| Crystal | Space group | Functional | Result |
|---|---|---|---|
| SrCdO2 | R-3m, No. 166 | r2SCAN | GH 44.64 GPa; Young's modulus E in the Hill approximation 118.7 GPa; stiffness matrix element C11 183.0 GPa; stiffness matrix element C12 95.25 GPa; stiffness matrix element C13 78.27 GPa |
| CdHg2BeS4 | Cm, No. 8 | MACE-MPA-0 (machine-learned potential) | GH 19.90 GPa; Young's modulus E in the Hill approximation 53.17 GPa; Poisson's ratio (Voigt–Reuss–Hill average) 0.336; polycrystalline longitudinal elastic wave velocity vl 3.704 km s⁻¹; shear sound speed (polycrystalline) 1.841 km s⁻¹; elastic Debye temperature θD 216.3 K |
| CaCuAl6 | P4/mmm, No. 123 | MACE-MPA-0 (machine-learned potential) | GH 37.52 GPa; Young's modulus E in the Hill approximation 95.44 GPa; stiffness matrix element C11 113.9 GPa; stiffness matrix element C12 35.86 GPa; stiffness matrix element C13 51.99 GPa; stiffness matrix element C33 123.8 GPa |
| TlGeGaF6 | P3 | r2SCAN | GH 11.41 GPa; Young's modulus E in the Hill approximation 29.00 GPa; stiffness matrix element C11 64.57 GPa; stiffness matrix element C12 33.27 GPa; stiffness matrix element C13 11.42 GPa |
| Cd2Zn2TeS3 | Cm, No. 8 | SevenNet-0 (machine-learned potential) | GH 15.71 GPa; Young's modulus E in the Hill approximation 42.85 GPa; Poisson's ratio (Voigt–Reuss–Hill average) 0.363; polycrystalline longitudinal elastic wave velocity vl 3.918 km s⁻¹; shear sound speed (polycrystalline) 1.815 km s⁻¹; elastic Debye temperature θD 207.6 K |
| Lu2AsPO8 | I-4m2, No. 119 | PET-OMAD-S (machine-learned potential) | GH 55.22 GPa; Young's modulus E in the Hill approximation 145.6 GPa; max. Γ phonon freq. (computed cell) 999.7 cm^-1; energy of mixing ΔE_mix (reference states: LuPO4 and LuAsO4, both in space group I41/amd) 5.126 meV per atom; Poisson's ratio (Voigt–Reuss–Hill average) 0.319; polycrystalline longitudinal elastic wave velocity vl 5.612 km s⁻¹ |
| Y2GaAl | P4/mmm, No. 123 | PET-OMAD-S (machine-learned potential) | GH 34.48 GPa; Young's modulus E in the Hill approximation 87.59 GPa; stiffness matrix element C11 84.82 GPa; stiffness matrix element C12 53.07 GPa; stiffness matrix element C13 53.17 GPa; stiffness matrix element C33 82.93 GPa |
| BaMgAl3 | I-4m2, No. 119 | SevenNet-l3i5 (machine-learned potential) | GH 16.80 GPa; Young's modulus E in the Hill approximation 44.40 GPa; stiffness matrix element C11 62.02 GPa; stiffness matrix element C12 22.31 GPa; stiffness matrix element C13 34.49 GPa; stiffness matrix element C33 72.52 GPa |
| BaCaPt2O6 | Amm2 | SevenNet-l3i5 (machine-learned potential) | GH 52.04 GPa; Young's modulus E in the Hill approximation 137.9 GPa; max. Γ phonon freq. (computed cell) 613.6 cm^-1; energy of mixing ΔE_mix (reference states: CaPtO3 and BaPtO3, both in space group Cmcm) 27.15 meV per atom; Poisson's ratio (Voigt–Reuss–Hill average) 0.325; polycrystalline longitudinal elastic wave velocity vl 4.883 km s⁻¹ |
| Ge4SSe3 | R-3m, No. 166 | PET-MAD-S 1.6 (machine-learned potential) | GH 36.54 GPa; Young's modulus E in the Hill approximation 90.44 GPa; stiffness matrix element C11 104.2 GPa; stiffness matrix element C12 26.31 GPa; stiffness matrix element C13 42.56 GPa; stiffness matrix element C33 85.67 GPa |
| PCl3 | P63 | LDA | GH 5.66 GPa; Young's modulus E in the Hill approximation 14.65 GPa; stiffness matrix element C11 18.78 GPa; stiffness matrix element C12 6.87 GPa; stiffness matrix element C13 10.10 GPa |
| In4As3P | Pm-3m | PET-OMAD-S (machine-learned potential) | GH 27.92 GPa; Young's modulus E in the Hill approximation 73.53 GPa; max. Γ phonon freq. (computed cell) 190.8 cm^-1; energy of mixing ΔE_mix (reference states: InP and InAs, both in space group Fm-3m) 10.11 meV per atom; Poisson's ratio (Voigt–Reuss–Hill average) 0.317; polycrystalline longitudinal elastic wave velocity vl 3.936 km s⁻¹ |
| scheelite-type RbTcO4 | I41/a, No. 88 | PBEsol | GH 9.47 GPa; Young's modulus E in the Hill approximation 24.55 GPa; stiffness matrix element C11 31.36 GPa; stiffness matrix element C12 16.42 GPa; stiffness matrix element C13 14.41 GPa |
| BaSrCu2Si2 | P-3m1 | MACE-MPA-0 (machine-learned potential) | GH 26.10 GPa; Young's modulus E in the Hill approximation 65.81 GPa; stiffness matrix element C11 85.63 GPa; stiffness matrix element C12 37.12 GPa; stiffness matrix element C13 23.37 GPa; stiffness matrix element C33 76.49 GPa |
| Mg2Au4SeS7 | P1, No. 1 | PET-OMat-S (machine-learned potential) | GH 25.54 GPa; Young's modulus E in the Hill approximation 66.62 GPa; max. Γ phonon freq. (computed cell) 355.9 cm^-1; energy of mixing ΔE_mix (reference states: MgAu2Se4 and MgAu2S4, both in space group I41/a) 1.036 meV per atom; Poisson's ratio (Voigt–Reuss–Hill average) 0.304; polycrystalline longitudinal elastic wave velocity vl 3.682 km s⁻¹ |
| CaSbN | P21/m, No. 11 | PET-OMAD-S (machine-learned potential) | GH 26.88 GPa; Young's modulus E in the Hill approximation 69.04 GPa; Poisson's ratio (Voigt–Reuss–Hill average) 0.284; polycrystalline longitudinal elastic wave velocity vl 4.293 km s⁻¹; shear sound speed (polycrystalline) 2.357 km s⁻¹; elastic Debye temperature θD 287.6 K |
| KNaTa2O6 | Fm-3m, No. 225 | PBEsol | GH 123.0 GPa; Young's modulus E in the Hill approximation 307.6 GPa; stiffness matrix element C11 464.7 GPa; stiffness matrix element C12 76.06 GPa; stiffness matrix element C44 89.74 GPa |
| Sr2ScSbO6 | C2/m, No. 12 | MACE-MPA-0 (machine-learned potential) | GH 78.14 GPa; Young's modulus E in the Hill approximation 198.2 GPa; Poisson's ratio (Voigt–Reuss–Hill average) 0.268; polycrystalline longitudinal elastic wave velocity vl 6.751 km s⁻¹; shear sound speed (polycrystalline) 3.799 km s⁻¹; elastic Debye temperature θD 529.4 K |
| BaSr2SnO | P4/mmm | r2SCAN | GH 34.09 GPa; Young's modulus E in the Hill approximation 81.82 GPa; max. Γ phonon freq. (computed cell) 252.5 cm^-1; energy of mixing ΔE_mix (reference states: Ba3SnO and Sr3SnO, both in space group Pm-3m) 27.00 meV per atom; Poisson's ratio (Voigt–Reuss–Hill average) 0.200; polycrystalline longitudinal elastic wave velocity vl 4.230 km s⁻¹ |
| SrCd2PbTeSe3 | Pm | PET-OMAD-S (machine-learned potential) | GH 13.71 GPa; Young's modulus E in the Hill approximation 36.87 GPa; Poisson's ratio (Voigt–Reuss–Hill average) 0.345; polycrystalline longitudinal elastic wave velocity vl 3.118 km s⁻¹; shear sound speed (polycrystalline) 1.518 km s⁻¹; elastic Debye temperature θD 161.9 K |
| Zr3V3C5N | P4/mmm, No. 123 | MACE-MPA-0 (machine-learned potential) | GH 148.4 GPa; Young's modulus E in the Hill approximation 367.9 GPa; stiffness matrix element C11 412.4 GPa; stiffness matrix element C12 177.1 GPa; stiffness matrix element C13 97.93 GPa; stiffness matrix element C33 553.4 GPa |
| Ga2AlP2Bi | I-4m2 | PET-OMAD-S (machine-learned potential) | GH 29.43 GPa; Young's modulus E in the Hill approximation 76.42 GPa; stiffness matrix element C11 102.6 GPa; stiffness matrix element C12 38.34 GPa; stiffness matrix element C13 49.17 GPa; stiffness matrix element C33 89.85 GPa |
| Ca2CdSeO6 | R-3, No. 148 | CHGNet 0.3.0+D3(BJ) (machine-learned potential) | GH 36.24 GPa; Young's modulus E in the Hill approximation 100.9 GPa; Poisson's ratio (Voigt–Reuss–Hill average) 0.392; polycrystalline longitudinal elastic wave velocity vl 6.389 km s⁻¹; shear sound speed (polycrystalline) 2.694 km s⁻¹; elastic Debye temperature θD 393.7 K |
| AcAg2BSe4 | I222, No. 23 | PBEsol | GH 23.53 GPa; Young's modulus E in the Hill approximation 63.12 GPa; max. Γ phonon freq. (computed cell) 568.7 cm^-1; Poisson's ratio (Voigt–Reuss–Hill average) 0.341; polycrystalline longitudinal elastic wave velocity vl 3.675 km s⁻¹; shear sound speed (polycrystalline) 1.803 km s⁻¹ |
| Cd4S3Te | P3m1, No. 156 | Stillinger-Weber (force field) | GH 32.95 GPa; Young's modulus E in the Hill approximation 82.71 GPa; stiffness matrix element C11 101.0 GPa; stiffness matrix element C12 35.19 GPa; stiffness matrix element C13 31.65 GPa; stiffness matrix element C33 107.5 GPa |
| CsAgHfF6 | P312, No. 149 | PET-MAD-S 1.6 (machine-learned potential) | GH 6.26 GPa; Young's modulus E in the Hill approximation 17.23 GPa; stiffness matrix element C11 38.96 GPa; stiffness matrix element C12 31.17 GPa; stiffness matrix element C13 16.78 GPa; stiffness matrix element C33 22.65 GPa |
| WMo7 | I4/mmm, No. 139 | EAM (force field) | GH 128.1 GPa; Young's modulus E in the Hill approximation 333.4 GPa; stiffness matrix element C11 447.8 GPa; stiffness matrix element C12 210.7 GPa; stiffness matrix element C13 184.0 GPa; stiffness matrix element C33 468.2 GPa |
| YLaAl2O6 | R-3 | SevenNet-l3i5 (machine-learned potential) | GH 55.88 GPa; Young's modulus E in the Hill approximation 146.6 GPa; stiffness matrix element C11 232.8 GPa; stiffness matrix element C12 95.87 GPa; stiffness matrix element C13 67.76 GPa; stiffness matrix element C33 242.3 GPa |
| YScIn2N4 | Cmmm | PBEsol | GH 113.2 GPa; Young's modulus E in the Hill approximation 280.8 GPa; Poisson's ratio (Voigt–Reuss–Hill average) 0.240; polycrystalline longitudinal elastic wave velocity vl 6.943 km s⁻¹; shear sound speed (polycrystalline) 4.060 km s⁻¹; elastic Debye temperature θD 574.8 K |
| Ag3Al | P-6m2, No. 187 | PET-OMAD-S (machine-learned potential) | GH 30.11 GPa; Young's modulus E in the Hill approximation 82.78 GPa; stiffness matrix element C11 150.0 GPa; stiffness matrix element C12 98.08 GPa; stiffness matrix element C13 80.43 GPa; stiffness matrix element C33 171.8 GPa |
| BaAu2Sn | R-3m, No. 166 | SevenNet-0 (machine-learned potential) | GH 15.23 GPa; Young's modulus E in the Hill approximation 41.65 GPa; stiffness matrix element C11 77.08 GPa; stiffness matrix element C12 48.18 GPa; stiffness matrix element C13 41.58 GPa; stiffness matrix element C33 61.77 GPa |
| Ca6PtAg | Amm2, No. 38 | PET-OMAD-S (machine-learned potential) | GH 13.13 GPa; Young's modulus E in the Hill approximation 33.67 GPa; Poisson's ratio (Voigt–Reuss–Hill average) 0.282; polycrystalline longitudinal elastic wave velocity vl 3.450 km s⁻¹; shear sound speed (polycrystalline) 1.900 km s⁻¹; elastic Debye temperature θD 200.7 K |